NbTaSi3C5 (P3m1, #156), +1% uniaxial strain along [1-100]; DFT-PBEsol; density of states within about 0.2 eV of the Fermi level 0.338 states/eV per atom; energy relative to the unstrained cell 1.222 meV/atom; uniaxial stress, positive in tension 3.455 GPa
intermetallic Ta4NbGa3 (I4/mmm, #139); DFT-r2SCAN; volume 16.8 Å³ per atom
Au2ZnSiS3Te (Cm), on the lattice of Au2CdSiS3Te; DFT-PBEsol; calculated smallest direct gap 0.490 eV
TiSi3TaC5 (P3m1); PBEsol+SOC; density of states within about 0.2 eV of the Fermi level 0.294 states/eV per atom
strontium cadmium oxide Sr2CdO3 (I4/mmm, #139); DFT-r2SCAN; elastic constant C33 195.9 GPa; elastic constant C44 52.86 GPa; Poisson's ratio (Hill average) 0.262; longitudinal speed of sound in a polycrystal 5.507 km/s; transverse speed of sound in a polycrystal 3.129 km/s; elastic Debye temperature 411.7 K
ZnSnSb2 (I-42d), -1.5% uniaxial strain along [100]; DFT-HSE06; volume 31.5 Å³ per atom
Ce2GeCl2 (P-3m1, #164), at 8 GPa; r²SCAN+D3(BJ); net magnetic moment 0.36 μB per atom
AgInTe2 (P3m1), +0.8% biaxial strain in the (0001) plane; DFT-PBEsol; strain normal to the (0001) plane -0.626 %
zinc nitride ZnN6 (C2, #5), -3% biaxial strain in the (001) plane, other dimensions held; AM05; hole mass (harmonic mean over directions) 1.849 m_e
intermetallic Co6Sn5Al (Cmmm, #65); DFT-r2SCAN; volume 14.6 Å³ per atom
intermetallic SrCoMgGa2 (P4/mmm, #123); DFT (LDA); volume 19.6 Å³ per atom
calcium aluminum gallium telluride Ca2Al3GaTe8 (C2, #5); PBEsol0; calculated smallest direct gap 3.519 eV